First-principles data

Formula	Space group	System	Theory	Remark	Result	measured
rhombohedral Ga₂S₃	R3̄m	-	HSE06	-	calculated minimum direct band gap 1.44 eV	Ga2S3 (Cc): band gap 3.4 eV
cubic Li₂TbAl	Fm3̄m	-	PBEsol	-	D_calc 4.49 g/cm3; DOS(EF) 0.22 per eV per atom	-
Tl2SeO3	Cc	-	optB86b-vdW	-	net spin moment 0.00 μ_B/atom	-
monoclinic NaZnInTe₃	Cc	-	r²SCAN	-	E_form -0.66 eV per atom	-
RhPS	Pca21	-	a calculation of effective masses (r2SCAN on HSE06's structure, without spin-orbit coupling)	-	mh* along the lightest direction 0.58 mₑ; largest principal effective mass of holes 0.64 mₑ; vertical energy spacing from the valence band edge to the next band below 0.29 eV; smallest vertical gap to the next band up among states near the conduction band edge 0.09 eV; smallest energy separation to the next band among states near the valence band maximum 0.00 eV; energy separation between the CBM and the opposite-spin conduction band edge 0.00 eV	-
hexagonal CsRb₂	P6₃/mmc	wavelength: 633, thickness: 10	r²SCAN	-	smallest eigenvalue of the plasma frequency tensor 3.17 eV; Ep,mid/Ep,max of the three principal plasma energies 1; width of the transparency window above the lowest plasmon 13.09 eV; optical reflectance for 633 nm light 72 %; −ε′/ε″ (633 nm) 2.78; L* colour parameter 85	-
monoclinic Cs₂CaHfO₄	P2₁/m	-	r²SCAN	-	optical permittivity ε_opt 3.07; minimum optical phonon frequency at q = 0 40 cm⁻¹; ω_max(Γ) with LO–TO splitting 757 cm⁻¹	-
LiPtSn	F-43m	-	r2SCAN, for the best-conducting or the mean polarisation	above a zero of ε1 at 4.38 eV that is too damped to count	lowest plasmon energy (best-conducting or mean polarization) 7.35 eV	-